{"compound": "reaction MoCp2Cl2(g) + 2 Al(CH3)3(g) → Mo(s) + 2 Al(CH3)2Cl(g) + 2 CpH(g) + 1/2 CH3CCH(g) + 1/2 CH4(g)", "method": "ωB97M-V with measured sublimation enthalpies", "remark": "this method missed its lab check", "298 K reaction enthalpy [eV]": -0.93}
{"compound": "reaction Ni(CH2CHCH2)Cp(g) + 5/2 SiH2Cl2(g) → NiSi2(s) + CpH(g) + 1/2 SiCl2(g) + 3/2 C2H2(g) + H2(g) + 4 HCl(g)", "method": "ωB97M(2) with measured sublimation enthalpies and rev-vdW-DF2's formation energy of the solid", "remark": "the same calculation in ωB97M-V missed its lab check", "298 K reaction enthalpy [eV]": 6.38}